With RPBE ΔSCF on r²SCAN+rVV10 geometries, we obtain for a surface Co atom (bonded to 9 Co, and to C of the adsorbate; 0.1 Å above the adsorbate-free surface's top heavy atom; one of 3 alike) beside the adsorbed product of the step NMe2* → NMe* + CH3* (earlier: NMe2 is adsorbed alone) on bare Co(0001) (coverage 1.19 per nm²) (remark: its lab check passed, but had no case like this; its calibration, in a metal, may not carry over; the product may have lower forms; about the mean of a spin-split line) a Co 2p3/2 binding energy (referenced to the Fermi level, calibrated to one measured line) of 778.16 eV.
Calculations on Au migration by the vacancy mechanism in V2AlC (P63/mmc) (on Al's site, paired with a vacancy of Al) with PBEsol on r²SCAN geometries (remark: not checked against measurements; activation energies built on it missed their lab check) yield a barrier to migration parallel to the (001) plane of 0.76 eV and a highest saddle-point energy for solute jumps, relative to the most stable solute–vacancy pair of 0.76 eV.
Calculations on Co randomly substituted for Al in aluminium (Al) (No. 225) (concentration of 2.9 per 100 lattice sites, magnetic moments initialized parallel, no lattice vibrations, isotropic average) with PBEsol + Kubo-Greenwood yield a residual resistivity ρ_↑ of the spin channel parallel to the initial magnetic moments of 19 uOhm cm and a single-spin-channel residual resistivity ρ0 (spin antiparallel to the initial magnetisation) of 19 uOhm cm.
Calculations on the gas-phase dissociation SeMe(OSiMe3)⁺ → Se(OSiMe3)⁺ + CH3 with ωB97M-V//ωB97X-D3(BJ) (remark: not checked against measurements) yield a reaction energy for dissociation at 0 K of 2.91 eV.
Calculations on substitutional Be on the Si site at a perfect 60° dislocation in elemental silicon (Si) (No. 227) (Burgers vector 1/2⟨110⟩, line along ⟨110⟩, glide plane (111), core structure: glide set, with a 5/7 ring and its core atoms paired along the line, one defect per 15.4 Å of line) with HSE06 on r²SCAN geometries (remark: the same calculation in r2SCAN missed its lab check) yield a defect–dislocation interaction energy, attraction counted as positive, Fermi energy 0.23 eV above the valence band edge of 1.50 eV and a defect–dislocation interaction energy, attraction counted as positive, Fermi energy 0.73 eV above the valence band edge of 0.67 eV.
With r²SCAN molecular dynamics, we obtain for the recoil ejection of N from the surface of β-Si3N4(0001) covered with NH2 (6.0 nm⁻²) and NH (6.0 nm⁻²) (one trajectory with 13.11 eV imparted along the outward normal to N lying 2.10 Å below the uppermost atom and held to the surface by 3 N-Si bonds, 1.50 nm² surface cell at 0 K) a potential energy change ΔV at 136.35 fs along the trajectory of 11.27 eV, a potential energy change ΔV at 167.79 fs along the trajectory of 11.03 eV and a potential energy change ΔV at 197.65 fs along the trajectory of 10.78 eV.
With harmonic transition-state theory on r²SCAN+rVV10//rev-vdW-DF2, we obtain for the reaction Al(C2H5)F2* → AlF2* + C2H5* on Al/Ru-terminated RuAl(110) (remark: the same calculation in rev-vdW-DF2 missed its lab check on barriers; the slab's lower magnetic state isn't used) a log10 k_fwd (s⁻¹) at 200 °C of 12.0, a log10 k_fwd (s⁻¹) at 300 °C of 12.1, a log10 k_fwd (s⁻¹) at 400 °C of 12.3, a common logarithm of the rate constant of the back reaction in s⁻¹ per site, at 300 °C and unit coverages of 9.6 and a common logarithm of the reaction probability per molecule striking the surface from the gas at 300 °C of 0.0.
Calculations on the elementary step Hf(N(CH3)2)2(NH3)* → Hf(N(CH3)2)2* + NH3* on the Hf/N-terminated HfN(100) surface with optB88-vdW//rev-vdW-DF2 (remark: the same calculation in rev-vdW-DF2 missed its lab check; only an estimate, as no saddle converged) yield an activation barrier relative to the adsorbed reactant of 0.87 eV.
Calculations on the band of the O-H stretch of weakly hydrogen-bonded OH bonded to Si (the lower in wavenumber of 2 such; one mode per cell) at the reacting site after the step Mg-O-H* + HfCl4 → Mg-O-HfCl3* + HCl (earlier: MgCp2 binds at O-H and loses Cp as CpH, then H2O replaces the grafted group's Cp with OH, releasing CpH) on α-cristobalite SiO2(101) with 4.9 single silanols per nm² (1.6 nm² cell) with r²SCAN+rVV10 (remark: the product may have lower forms) yield a mean length of the bonds involved in the stretch of 0.968 Å, a Cartesian harmonic force constant k coupling the two atoms along their bond of 46.3 eV/Å² and a length of the H···Cl hydrogen bond of 2.33 Å.
With HSE06 ΔSCF on r²SCAN+rVV10 geometries, we obtain for a Cl atom (in AlCl2; bonded to Al) of the adsorbed product of the step O-H* + AlCl3 → O-AlCl2* + HCl on amorphous HfO2 with a surface OH density of 6.7 nm⁻² (at a coverage of 0.84/nm²) (remark: not checked against measurements; one small patch, and a learned potential made the glass; the product may have lower forms) a Cl 2p3/2 core-level shift (CLS) from the line of Cl bound to Al in gas-phase AlCl3 of -2.92 eV.
Calculations on the reaction HI* → H* + I* on Al/Rh-terminated RhAl(110) precovered with 4.9 I per nm² (1.01 nm² cell) with harmonic transition-state theory on RPBE//rev-vdW-DF2 (remark: a lower path, on which other bonds change too, may exist) yield a common logarithm of the rate constant of the back reaction in s⁻¹ per site, at 300 °C and unit coverages of 2.0 and a log10(sr) at 300 °C, with sr the reactive sticking coefficient without blocking by the layer of -8.9.
With DFT (r2SCAN), we obtain for an O atom (bonded to 1 In, 1 Ga and 1 Zn; 3.24 Å from the defect) at an O vacancy (charge 0; the missing O was bonded to 1 Ga and 3 Zn; nearest metals Ga at 1.6 Å, Zn at 1.7 Å, Zn at 1.9 Å, Zn at 2.4 Å and Zn at 3.4 Å) in amorphous In-Ga-Zn-O (In:Ga:Zn = 2:1:3) (remark: such values missed their lab check; a learned potential made the glass) an oxygen-17 quadrupolar coupling C_Q of 5.71 MHz and a ηQ of 0.21.